Calculations on a substitutional gold impurity at the silicon site in β-Si₃N₄ [P6₃/m] (charge 0, spin 1/2, about C1 symmetry, nucleus: N with 3 Si at 1.73 to 1.74 Å, 2.67 Å from the atom with the most spin) with HSE06 (remark: the ground state is unsure) yield a smallest-magnitude principal value of the ¹⁴N hyperfine tensor of 1.93 MHz, a ¹⁴N HFC principal value Aii (second largest in magnitude) of 1.99 MHz, a ¹⁴N hyperfine A-tensor eigenvalue with the largest absolute value of 7.17 MHz and a core contribution to A_iso(¹⁴N) of -1.58 MHz.

With r2SCAN, we obtain for an O atom (bonded to 1 In and 3 Zn; 3.91 Å from the defect) at interstitial H (charge -1; as H on metal; nearest metals Zn at 1.6 Å, In at 1.9 Å, Zn at 2.7 Å, Zn at 2.8 Å and Zn at 2.8 Å) in amorphous ternary oxide containing indium and zinc in a mole ratio of 1 to 2 (remark: such values missed their lab check; a learned potential made the glass; the structure isn't a minimum in HSE06; usually not the lowest form at this charge) a ¹⁷O C_Q of -1.59 MHz and an EFG asymmetry parameter η of 0.89.